Simulation summary

1. B3P2N, free-standing 2D crystal: PBE electron affinity (EA) 3.7 eV
2. ordered Sn0.5Ge0.25Si0.25 in Pmm2, no. 25: MACE-MPA-0 (machine-learned potential) (remark: without LO-TO splitting) maximum zone-center phonon frequency (no LO-TO splitting) 291 cm⁻¹
3. Ca2Fe3O5 in C2/m, no. 12: r²SCAN max. atomic spin moment ms 3.540 Bohr magnetons
4. Sr2AlNbO6 in P4/mmm, no. 123, -3% biaxial strain in the (100) plane: PW91 calculated lowest direct band-gap energy E_dir 0.939 eV
5. MgZn2O3 in P3m1: PBEsol hole effective mass mh* harmonically averaged over directions 0.798 mₑ
6. Cd5MgS6 in Cm, no. 8: PBE0@PBE calculated VBM–CBM gap 3.1 eV
7. NbTiV2O8 in Imm2, no. 44: PW91 total magnetic moment per atom 0.2 Bohr magnetons per atom
8. GaSb2 in Pa-3, no. 205: r²SCAN (remark: without LO-TO splitting) maximum zone-center phonon frequency (no LO-TO splitting) 154 cm⁻¹
9. ordered MgPbAs1.5P0.5 in R3m, no. 160: PBEsol ρ 5.294 g/cm³, mean distance to the closest neighbouring atom 2.597 Å, unit-cell edge length a 4.327 Å, c lattice constant 41.72 Å, Mg-site bond length averaged over the 4 nearest neighbours 2.582 Å
10. MgGeO2 in C2/m, no. 12: LDA (remark: doubtful: it includes the strain energy of another functional's geometry) ΔHf -1.8 eV/atom
11. ZrC in F-43m, on the lattice of SnC: PBEsol mean distance to the closest neighbouring atom 2.179 Å, Zr-site bond length averaged over the 4 nearest neighbours 2.179 Å
12. CuCl2 in Pnnm, no. 58, -3% biaxial strain in the (010) plane: rev-vdW-DF2 distance from copper to the furthest atom in its first coordination sphere 2.253 Å, εzz (z normal to the (010) plane) 2.899 %